| compound | system | functional | remark | result |
|---|---|---|---|---|
| wurtzite AlN | Mo atom occupying an Al lattice site, charge +2, spin 1/2, about Cs symmetry, nucleus: Al with 4 N at 1.86 to 1.96 Å, 3.08 Å from the atom with the most spin, mean of 2 alike | DD-PBE0 on HSE06 geometries | the isotropic part lacks core polarization | ²⁷Al isotropic hyperfine coupling constant 23.2 MHz; ²⁷Al anisotropic hyperfine constant b (A∥ = a + 2b) 1.78 MHz |
| isolated aluminum adatom on the (111) surface of silver subjected to 3% tensile biaxial strain | - | transition-state theory on r2SCAN+rVV10 | not checked against measurements; the prefactor is assumed, and may be tenfold off | site-exchange rate per path with a top-layer atom, 25 °C 13000 s⁻¹; site-exchange rate per path with a top-layer atom, 100 °C 610000 s⁻¹; site-exchange rate per path with a top-layer atom, 250 °C 5e+07 s⁻¹; site-exchange rate per path with a top-layer atom, 400 °C 5.7e+08 s⁻¹ |